DFT results

## aqueous equilibrium [Ru(H2O)6]³⁺ + C6H5O7³⁻ ⇌ [Ru(C6H5O7)(H2O)3] + 3 H2O, ligand, in any protonation state: citrate
LC-ωPBE-D3(BJ)/SMD//B3LYP-D4 with no outer waters results
remark: the same calculation in ωB97M-V/SMD missed its lab check; the method's mean absolute error on like measurements is 8.8 log units
log10 of the binding constant at 25 °C: 42.6